DFT results

## NbMo5 [C2/m, no. 12]
PET-OMAD-S (machine-learned potential) results
remark: without LO-TO splitting
ω_max(Γ): 259 cm⁻¹

## Cd2Zn2S3Se [R3m, no. 160]
DFT (PBEsol) results
remark: without LO-TO splitting
ω_max(Γ): 326 cm⁻¹

## Ba3SnN [P63/mmc, no. 194]
DFT (PBEsol) results
remark: without LO-TO splitting
ω_max(Γ): 423 cm⁻¹

## Co3Ga2 [P4/mmm, no. 123]
PET-OMat-S (machine-learned potential) results
remark: without LO-TO splitting
ω_max(Γ): 247 cm⁻¹